First-principles data

At the HSE level, Hf on Al's site next to Hf on Al's site in wurtzite AlN (P63mc) (charge -1, spin 1/2, about Cs symmetry, nucleus: Al with 4 N at 1.86 to 1.90 Å, 3.3 Å from the atom with the most spin, mean of 2 alike) (remark: the isotropic part lacks core polarization) shows a ²⁷Al Fermi contact coupling A_iso of 17.1 MHz and an axial part b of the aluminum-27 hyperfine interaction (A∥ = A_iso + 2b) of 1.30 MHz. According to DD-PBE0 on HSE06 geometries, the La_Al-Va_O complex in corundum (Al2O3) (charge -1, spin 1/2, about C1 symmetry, nucleus: Al with 5 O at 1.87 to 2.06 Å, 2.96 Å from the atom with the most spin) (remark: the isotropic part lacks core polarization) has a ²⁷Al Fermi contact coupling A_iso of -48.2 MHz and an axial part b of the aluminum-27 hyperfine interaction (A∥ = A_iso + 2b) of 1.78 MHz.